Crystal  Case  Method  Remark  Trap energy ET − EV for the 0/-1 transition, with respect to the Si0.75Ge0.25 valence band [eV]
Si vacancy close to the SiO2/strained Si0.75Ge0.25(001) interface (in-plane lattice constant of Si)  d_int = 4.8 Å in Si0.75Ge0.25 (interface #2), 1NN shell: 1 Ge, 3 Si  TASK  one site in one model; a nearby site is lower; a lower state of another sort isn't counted; the same calculation in HSE06 missed its lab check  0.42